DFT results

formula  symmetry  functional  result
SrFeF5  Immm, orthorhombic  r2SCAN+U  field gradient Vzz (Sr) 7.90 ×10²¹ V/m²; field gradient's asymmetry (Sr) 0.11; quadrupole coupling size (Sr) 58.2 MHz; highest NQR line (Sr) 9.70 MHz; field gradient Vzz (Fe) -6.08 ×10²¹ V/m²; field gradient's asymmetry (Fe) 0.69
SrGe2F6  C2/m, monoclinic  r2SCAN+rVV10  field gradient Vzz (Sr) -4.29 ×10²¹ V/m²; field gradient's asymmetry (Sr) 0.34; quadrupole coupling size (Sr) 31.7 MHz; highest NQR line (Sr) 5.23 MHz; field gradient Vzz (Ge) -17.8 ×10²¹ V/m²; field gradient's asymmetry (Ge) 0.25
Zr4IrCu  I422, tetragonal  r²SCAN  field gradient Vzz (Zr) -8.33 ×10²¹ V/m²; field gradient's asymmetry (Zr) 0.66; quadrupole coupling size (Zr) 35.4 MHz; highest NQR line (Zr) 9.91 MHz; field gradient Vzz (Cu) -1.52 ×10²¹ V/m²; field gradient's asymmetry (Cu) 0.00
CaScInGa  P4mm, tetragonal  r²SCAN  field gradient Vzz (Ca) -0.61 ×10²¹ V/m²; field gradient's asymmetry (Ca) 0.00; quadrupole coupling size (Ca) 0.604 MHz; highest NQR line (Ca) 0.129 MHz; field gradient Vzz (Sc) 2.10 ×10²¹ V/m²; field gradient's asymmetry (Sc) 0.00
Li2MoO4  R-3, rhombohedral  r²SCAN  field gradient Vzz (Mo) 2.77 ×10²¹ V/m²; field gradient's asymmetry (Mo) 0.70; quadrupole coupling size (Mo) 1.47 MHz; highest NQR line (Mo) 0.409 MHz
Eu2AgSi3  Fddd, orthorhombic  r²SCAN  field gradient Vzz (Ag) 14.2 ×10²¹ V/m²; field gradient's asymmetry (Ag) 0.04
NbNi8RhAl2  P4/mmm, tetragonal  r²SCAN  field gradient Vzz (Nb) 0.46 ×10²¹ V/m²; field gradient's asymmetry (Nb) 0.00; quadrupole coupling size (Nb) 3.53 MHz; highest NQR line (Nb) 0.588 MHz; field gradient Vzz (Rh) -10.4 ×10²¹ V/m²; field gradient's asymmetry (Rh) 0.00
BaPd4CuSb2  R-3m, rhombohedral  r²SCAN  field gradient Vzz (Ba) -5.48 ×10²¹ V/m²; field gradient's asymmetry (Ba) 0.00; quadrupole coupling size (Ba) 31.3 MHz; highest NQR line (Ba) 15.6 MHz; field gradient Vzz (Cu) -1.22 ×10²¹ V/m²; field gradient's asymmetry (Cu) 0.00
ZrAl2B6  P6/mmm  r²SCAN  field gradient Vzz (Zr) 0.36 ×10²¹ V/m²; field gradient's asymmetry (Zr) 0.00; quadrupole coupling size (Zr) 1.53 MHz; highest NQR line (Zr) 0.459 MHz; field gradient Vzz (Al) 0.76 ×10²¹ V/m²; field gradient's asymmetry (Al) 0.00
Fr2LiLuCl6  Fm-3m, cubic  r2SCAN+rVV10  field gradient Vzz (Fr) 0.00 ×10²¹ V/m²; field gradient Vzz (Li) 0.00 ×10²¹ V/m²; field gradient Vzz (Lu) 0.00 ×10²¹ V/m²; field gradient Vzz (Cl) 5.50 ×10²¹ V/m²; field gradient's asymmetry (Cl) 0.00; quadrupole coupling size (Cl) 10.9 MHz
LaPO4  Pnma, orthorhombic  r²SCAN  field gradient Vzz (La) 12.7 ×10²¹ V/m²; field gradient's asymmetry (La) 0.72; quadrupole coupling size (La) 63.3 MHz; highest NQR line (La) 12.8 MHz; field gradient Vzz (P) 1.51 ×10²¹ V/m²; field gradient's asymmetry (P) 0.09
Y4PtIn12  Im-3m, cubic  r²SCAN  field gradient Vzz (Y) 4.28 ×10²¹ V/m²; field gradient's asymmetry (Y) 0.00; field gradient Vzz (Pt) 0.00 ×10²¹ V/m²
VRh4Ga3  P4/mmm, tetragonal  r²SCAN  field gradient Vzz (Rh) 1.57 ×10²¹ V/m²; field gradient's asymmetry (Rh) 0.67
NdOs2B2  Fddd, orthorhombic  r²SCAN  field gradient Vzz (B) -1.33 ×10²¹ V/m²; field gradient's asymmetry (B) 0.68; quadrupole coupling size (B) 1.30 MHz; highest NQR line (B) 0.699 MHz
Ba2Sr6PdPt  Fm-3m, cubic  r²SCAN  field gradient Vzz (Pt) 0.00 ×10²¹ V/m²
Ca2Ag3GaSn4  P-4m2, tetragonal  r²SCAN  field gradient Vzz (Ca) 1.15 ×10²¹ V/m²; field gradient's asymmetry (Ca) 0.37; quadrupole coupling size (Ca) 1.14 MHz; highest NQR line (Ca) 0.241 MHz; field gradient Vzz (Ga) -3.30 ×10²¹ V/m²; field gradient's asymmetry (Ga) 0.00